Calculated properties

At the vdW-DF-C09 level, a Ni_Zn center in tetragonal zinc tantalate (#136) (1 in 4) shows a total spin moment per cell of 2 μ_B and a largest atomic spin magnetic moment of 1.557 μ_B.